crystal, case, theory, remark, Si-O distance at the transition state (a bond that the reaction forms) [Å], H-Al distance at the transition state (a bond that the reaction forms) [Å], Si-H distance at the transition state (a bond that the reaction breaks) [Å], lower bound on the transition state's imaginary frequency [cm-1]
amorphous Al₂O₃ with 7.2 OH/nm², "reaction Si3H8 → SiH(SiH3)2* + H*, 1.11 nm² cell", r2SCAN+rVV10, one patch of a glass that a learned potential made; the slab has a lower form, 1.73, 1.71, 2.05, 67